Computed values

Formula; Space group; System; Functional; Remark; Surface energy [J/m2]
Sc4S; R-3m; (10-11) surface, 8.8 Å film; PET-MAD-S 1.6 (machine-learned potential); doubtful: the cells may differ in a second way, such as a distortion that only some of them made, so their differences needn't come from the stated change; 1.01
UCrO4 (001) surface; P2_1/c; 8.0 Å film; r²SCAN; doubtful: it includes the strain energy of another functional's geometry; 1.18